DFT results

compound; symmetry; method; result
SrPtBi; I41md; r²SCAN+rVV10; "Pt 5d electron count per atom (filled states) 9.3; occupied Pt 5d band centre relative to E_F -2.80 eV; Bi 6s electron count per atom (filled states) 1.8; occupied Bi 6s band centre relative to E_F -11.27 eV; Bi 6p electron count per atom (filled states) 4.0; occupied Bi 6p band centre relative to E_F -2.73 eV"
Ag3Zn2F7; I4/mmm; r²SCAN; mean atomic volume 13.2 A^3/atom